crystal & space group & case & functional & remark & result \\
\hline
bare W(110) & - & O atom (in CO; bonded to C, and to 2 W of the surface) of the adsorbed product of the step Mo(CO)6 → Mo(CO)5* + CO*, coverage 0.88 per nm² & RPBE ΔSCF on r²SCAN+rVV10 geometries & not checked against measurements; the product may have lower forms & shift in oxygen 1s binding energy, referred to the vacuum level by adding the adsorbate-free surface's work function, from that of oxygen bonded to carbon in molybdenum hexacarbonyl vapor -3.05 eV \\
periclase (magnesium oxide) & - & point defect P_O, charge -1, atom: O with 6 Mg at 2.04 to 2.19 Å, 3.1 Å from the defect & PBEsol ΔSCF on r²SCAN geometries & such values missed their lab check & O 1s BE shift vs. pristine crystal -0.68 eV \\
monoclinic zirconium dioxide & P21/c & F_O-v_Zr pair, charge -3, on the O site with 3 Zr at 2.05 to 2.16 Å, atom: O with 3 Zr at 2.04 to 2.17 Å, 2.5 Å from the defect & PBEsol ΔSCF on r²SCAN geometries & such values missed their lab check & O 1s XPS chemical shift vs. the equivalent site in the defect-free crystal -1.19 eV; O 1s core-level shift with respect to the site-averaged pristine bulk value -0.96 eV \\
InGaZnO4 in the amorphous state & - & O atom (neighbours Ga at 1.81 Å (which has 4 O), Ga at 1.85 Å (4 O), Zn at 2.08 Å (4 O)), defect-free, quenched sample 5 & r²SCAN ΔSCF & not checked against measurements; a learned potential made the glass & ΔBE(O 1s) relative to the O mean in the defect-free film 0.72 eV \\
amorphous phase of In-Ga-Zn-O with 3:1:1 cation stoichiometry & - & O atom (of a hydroxyl; neighbours In at 2.14 Å (which has 6 O), In at 2.17 Å (6 O); H at 0.968 Å; 0.97 Å from the defect) at interstitial H (charge -1; as a hydroxyl; nearest metals In at 2.7 Å, In at 2.8 Å, In at 2.9 Å, Ga at 2.9 Å and Zn at 3.1 Å) & HSE06 ΔSCF on r²SCAN geometries & a learned potential made the glass; it may ionize in a larger cell; metals trap two of the electrons, and in HSE06 such forms are almost never as stable as charge +1; includes a lasting rearrangement of the glass; without the cell's charged background, about 0.2 eV higher per unit of positive charge & ΔBE(O 1s) relative to the O mean in the defect-free film 1.21 eV \\
amorphous Ga2O3 & - & O atom (neighbours Ga at 1.87 Å (which has 4 O), Ga at 1.91 Å (4 O), Ga at 1.94 Å (4 O); 2.06 Å from the defect) at an O vacancy (charge +2; the missing O was bonded to 3 Ga; nearest metals Ga at 1.9 Å, Ga at 2.0 Å, Ga at 2.1 Å, Ga at 2.7 Å and Ga at 2.9 Å) & LAK ΔSCF on r²SCAN geometries & not checked against measurements; a learned potential made the glass; without the cell's charged background, about 0.2 eV higher per unit of positive charge & ΔBE(O 1s) relative to the O mean in the defect-free film 0.85 eV \\
a-HfO2 on a-In3GaZn2O8 & - & O atom (bonded to 1 H at 0.97 Å and 2 Hf at 2.18 to 2.25 Å; bonded to the added H; 1.2 Å into the amorphous HfO2 from the interface) at an O vacancy with added H (charge +3; 0.3 Å into the amorphous HfO2 from the interface) in a stack & r²SCAN ΔSCF on HSE06 geometries & atoms' shifts narrowly missed their lab check; one small model of the interface; includes a wider rearrangement of the stack; atoms move off their sites; the passivant doesn't stay bonded at the defect; includes this model's interface dipole & EB − ⟨EB⟩ for O 1s (average taken inside the amorphous In3GaZn2O8 without the defect) 1.68 eV \\
amorphous In-Ga-Zn oxide (In:Ga:Zn = 5:1:6) & - & O atom (neighbours Zn at 1.87 Å (which has 4 O), In at 2.03 Å (5 O), In at 2.14 Å (6 O); 2.9 Å from the defect) at an O vacancy (charge +2; the missing O was bonded to 2 In and 1 Ga; nearest metals In at 2.2 Å, Ga at 2.5 Å, Zn at 3.2 Å, Zn at 3.3 Å and In at 3.3 Å) & LAK ΔSCF on r²SCAN geometries & not checked against measurements; a learned potential made the glass; includes a lasting rearrangement of the glass; without the cell's charged background, about 0.2 eV higher per unit of positive charge & ΔBE(O 1s) relative to the O mean in the defect-free film -0.06 eV \\